First-principles data

Crystal; Space group; Functional; min. optical phonon freq. at Γ (imag. as negative) [cm-1]
MnMoS4Cl; P4/nmm; rVV10; -79.12
Mn3PtPdNi7; Fmmm; PET-OMat-S (machine-learned potential); 88.18
HfSn2SSe5; P3m1; PET-OMat-S+D3(BJ) (machine-learned potential); 17.38
trigonal ordered Pb₂SnSe₀.₅Te₂.₅; P3m1; MACE-MPA-0 (machine-learned potential); 21.96